Simulation summary

compound; space group; case; theory; remark; result
tetragonal RhIrTi4 (101) surface; #123; t_film = 8.7 Å; PBEsol; -; density of states within about 0.2 eV of the Fermi level 0.864 states/eV per atom
tetragonal MnTa2 (001) surface; #139; t_film = 9.7 Å; HSE06; -; density of states within about 0.2 eV of the Fermi level 0.630 states/eV per atom
rhombohedral BiMg2N; #166; -; PBEsol; -; "density of states within about 0.2 eV of the Fermi level 0.126 states/eV per atom; shear modulus (Hill average) 37.73 GPa; Young's modulus (Hill average) 96.97 GPa; elastic constant C11 200.1 GPa; elastic constant C12 58.66 GPa; elastic constant C13 14.12 GPa"
orthorhombic WTi5Ge2Si2 (010) surface; #65; t_film = 8.7 Å; r2SCAN+SOC; -; density of states within about 0.2 eV of the Fermi level 0.806 states/eV per atom
MnIr3; P-6m2; -; r²SCAN; -; "density of states within about 0.2 eV of the Fermi level 0.835 states/eV per atom; mean Fermi velocity 4.971 10⁵ m/s"
orthorhombic Ti2NbHfO8 (100) surface; #65; t_film = 9.9 Å; HSE06; -; "density of states within about 0.2 eV of the Fermi level 0.084 states/eV per atom; spin polarisation near the Fermi level 96.02 %; largest spin moment on one atom 0.746 μB"
hexagonal SnCo3Ta2 (10-10) surface; #194; t_film = 8.6 Å; r²SCAN; -; density of states within about 0.2 eV of the Fermi level 1.183 states/eV per atom
SnInPd2Sr; -; thin (100)-oriented layer, slab thickness of about 9 Å, indexed in the ordered cell, Sn atoms nearest the surface replaced with Ge; vdW-DF2; -; density of states within about 0.2 eV of the Fermi level 0.634 states/eV per atom
Y2PdGe; P21/m; (010) surface, 12.8 Å film; LDA; -; density of states within about 0.2 eV of the Fermi level 0.466 states/eV per atom
rhombohedral Ni3Pt3Ir (10-11) surface; #148; t_film = 11.0 Å; HISS; -; "density of states within about 0.2 eV of the Fermi level 0.250 states/eV per atom; spin polarisation near the Fermi level -9.94 %; largest spin moment on one atom 1.399 μB"
Fe10Si; -; thin (100)-oriented layer, ~10 Å thick, outermost Fe replaced by Co; optPBE-vdW; -; "density of states within about 0.2 eV of the Fermi level 0.947 states/eV per atom; spin polarisation near the Fermi level -17.09 %; largest spin moment on one atom 2.705 μB"
tetragonal Nb2ScSi2 (100) surface; #127; t_film = 6.9 Å; r2SCAN+D3(BJ)-ATM; -; density of states within about 0.2 eV of the Fermi level 0.872 states/eV per atom
tetragonal Pt2Rh4Sc2B; #139; -; HSE06; -; density of states within about 0.2 eV of the Fermi level 0.577 states/eV per atom
orthorhombic Zn5Co2La (010) surface; #71; t_film = 10.8 Å; PBEsol; -; density of states within about 0.2 eV of the Fermi level 0.543 states/eV per atom
hexagonal NiCo5 (10-10) surface; #189; t_film = 11.1 Å; r2SCAN+rVV10; -; "density of states within about 0.2 eV of the Fermi level 0.789 states/eV per atom; spin polarisation near the Fermi level -62.53 %; largest spin moment on one atom 2.119 μB"
rhombohedral Cu2Co3 (10-11) surface; #166; t_film = 4.3 Å; r²SCAN; -; "density of states within about 0.2 eV of the Fermi level 0.669 states/eV per atom; spin polarisation near the Fermi level -58.68 %; largest spin moment on one atom 2.042 μB"
tetragonal Zn4Rh5Si (110) surface; #123; t_film = 8.3 Å; HSE06; -; density of states within about 0.2 eV of the Fermi level 0.317 states/eV per atom
Rh2AgSn2; -; (100) film, about 11 Å thick (on the ordered crystal's own axes), with Pd for the outermost Rh; HSE06; -; density of states within about 0.2 eV of the Fermi level 0.360 states/eV per atom
tetragonal NbTa4C5 (001) surface; #87; t_film = 6.7 Å; PBEsol; -; density of states within about 0.2 eV of the Fermi level 0.343 states/eV per atom
monoclinic WTaS3Se; #6; 2D form, 3-layer; r²SCAN; -; density of states within about 0.2 eV of the Fermi level 0.353 states/eV per atom
InZn3; -; thin (001)-oriented layer, ~8 Å thick, outermost In replaced by Cd; LDA; doubtful; density of states within about 0.2 eV of the Fermi level 0.394 states/eV per atom
orthorhombic Ag5Pd (100) surface; #65; t_film = 6.1 Å; r2SCAN+SOC; -; density of states within about 0.2 eV of the Fermi level 0.309 states/eV per atom
monoclinic ReMoS2Se2; #6; 2D form, layer count 1; r2SCAN+D3(BJ); -; density of states within about 0.2 eV of the Fermi level 0.500 states/eV per atom
tetragonal Al2VTi; #123; -; r2SCAN+rVV10; -; "density of states within about 0.2 eV of the Fermi level 0.620 states/eV per atom; mean Fermi velocity 3.590 10⁵ m/s"
monoclinic Pt5Ge (110) surface; #12; t_film = 4.5 Å; PBEsol; -; density of states within about 0.2 eV of the Fermi level 1.158 states/eV per atom
AlB2-type TaB2; P6/mmm; (11-20) surface, 6.2 Å film; PBEsol; -; density of states within about 0.2 eV of the Fermi level 0.226 states/eV per atom
cubic AgPdSr2 (110) surface; #225; t_film = 13.2 Å; HSE06; doubtful; density of states within about 0.2 eV of the Fermi level 0.425 states/eV per atom
tetragonal Hf4ScN4 (001) surface; #87; t_film = 6.7 Å; r²SCAN; -; density of states within about 0.2 eV of the Fermi level 0.453 states/eV per atom
SnMoSe3Te; Pm; sheet, 2 layers; LDA; -; density of states within about 0.2 eV of the Fermi level 0.448 states/eV per atom
monoclinic Zr3Se4Te2; #12; 2D form, 2-layer; rVV10; -; density of states within about 0.2 eV of the Fermi level 0.174 states/eV per atom
cubic GaPd2Sc; #225; -; r2SCAN-L; -; "density of states within about 0.2 eV of the Fermi level 0.496 states/eV per atom; mean Fermi velocity 6.180 10⁵ m/s"
trigonal AgCo2Ru; #156; -; r2SCAN+rVV10; -; "density of states within about 0.2 eV of the Fermi level 0.766 states/eV per atom; mean Fermi velocity 3.573 10⁵ m/s; spin polarisation near the Fermi level -26.86 %; largest spin moment on one atom 1.998 μB"